{"compound": "4H-SiC", "system": "vanadium replacing silicon next to a missing silicon atom, 4H polytype, charge -1, spin 1, on the hexagonal site of Si and the quasi-cubic site of Si, about Cs symmetry, nucleus: V with 4 C at 1.77 to 2.01 Å, part of the defect, 3.1 Å from the atom with the most spin", "method": "HSE06", "remark": "transition-metal guests' couplings missed their lab check; the orbital term is left out, and may be large", "smallest-magnitude principal value of the ⁵¹V hyperfine tensor [MHz]": -0.07, "intermediate-magnitude principal value of the ⁵¹V hyperfine tensor [MHz]": -7.19, "⁵¹V principal hyperfine parameter A_ii of greatest magnitude [MHz]": 9.21, "core-polarization contribution to the isotropic ⁵¹V hyperfine coupling constant [MHz]": 14.8}